* Na2ZnNiO4 [P2/c], neutral O vacancy, O-rich: r2SCAN+U defect formation energy 1.70 eV
* (110)-oriented half-Heusler ZrCoBi surface, treated as non-magnetic: r2SCAN ionization potential 4.06 eV
* orthorhombic Ba3NSe [Cmcm, No. 63]: r2SCAN volume 34.9 Å³ per atom
* tetragonal KNaTaNbO6 [P42mc, No. 105]: HSE06 calculated least direct gap 3.29 eV, calculated band gap with spin-orbit coupling 3.28 eV
* tetragonal Cu3VO4 [I-42m, No. 121]: r2SCAN+U density 5.52 g/cm³, energy above competing phases 63 meV/atom
* (10-11)-oriented trigonal TaMo5HTe8 surface [P31, No. 144]: r2SCAN surface energy 0.30 J/m²
* (401)-oriented monoclinic NaBi3O8 surface [C2/m, No. 12]: r2SCAN+rVV10 ionization potential 7.78 eV
* rhombohedral KZr3N4 [R-3m, No. 166]: r2SCAN+rVV10 volume 13.6 Å³ per atom
* triclinic In17PaMo2TcO36 [P1, No. 1]: r2SCAN energy of formation -1.97 eV per atom
* monoclinic KOH [P21/c, No. 14]: r2SCAN net moment 0.00 μB per atom
* monoclinic Bi2Mo5O18 [C2, No. 5]: HSE06 calculated band gap 3.36 eV
* LiVO3 [R-3]: r2SCAN+U net moment 0.00 μB per atom